Compound; Case; Method; Remark; Result
a-SiO2-coated a-InGaZnO4 (model structure 2); mean line of the regular Ga atoms inside the amorphous InGaZnO4 in a stack; PBEsol on HSE06 geometries; one small model of the interface; σ(ΔEB) over atoms for Ga 2p (initial state) 0.17 eV
the reaction AlI2* → AlI* + I* on Al/Ir-terminated IrAl(110); -; harmonic transition-state theory on r2SCAN+rVV10//rev-vdW-DF2; "the same calculation in rev-vdW-DF2 missed its lab check on barriers; DFT didn't follow the whole path"; "log10(kf/s⁻¹) at 200 °C 11.2; log10(kf/s⁻¹) at 300 °C 11.3; log10(kf/s⁻¹) at 400 °C 11.5; log10 kb (s⁻¹ per site, unit coverages) at 300 °C 6.2"
Si(100)-(2×1) with one OH and one H on each dimer (OH all on the same side of the row) and adsorbed HCOOH; coverage 0.85 per nm², reacted: 1 of its O on 1 Si, its C on 1 Si, inserted into a surface bond, and in the surface 1 Si-Si bond opened; r2SCAN+rVV10; "not checked against measurements; other products may be lower"; adsorption energy of the reacted state relative to the gas-phase molecule (negative if exothermic) -1.04 eV
gas-phase dissociative ionization e⁻ + ZnH(tBu) → ZnH + tBu⁺ + 2 e⁻; -; CCSD(T)//ωB97X-D3(BJ); not checked against measurements; reaction threshold energy from thermochemistry at 0 K 9.61 eV